With ωB97M-V//PBE0-D3(BJ), we obtain for the gas-phase reaction Nb(CH3)3Cl2 → Nb(CH3)3Cl + Cl (remark: not checked against measurements) an enthalpy of reaction at 298 K of 365.3 kJ/mol.

Calculations on the reaction HfCp(NMe2)3 → C11H22HfN3* + H* (by C-H scission; HfCp(NMe2)3 = (cyclopentadienyl)tris(dimethylamido)hafnium) at a full inhibitor layer of octylphosphonic acid (bound by OctPO3H2 → PC8H18O3* + ½ H2; 5.4 per nm²) on W (110), bare (surface cell area 1.48 nm², p = 10 Pa) with transition-state theory on r²SCAN+rVV10 (remark: not checked against measurements; a surface atom is drawn up, over an unknown barrier; from a constrained structure, not a true saddle; with estimated vibrations) yield a log10 of the pre-exponential factor for the reaction from the adsorbed state in s⁻¹ at 250 °C of 8.2 and a common logarithm of the forward reaction rate coefficient (per second, from the adsorbed state) at 250 °C of -101.7.